First-principles data

Compound	Symmetry	Functional	Remark	Energy relative to competing phases [meV/atom]
ordered PbZr0.75Ti0.25O3	R3m	hybrid DFT (HSE06)	with spin-orbit coupling	58
Mg2HgTe3	I-4m2	r2SCAN+rVV10	-	11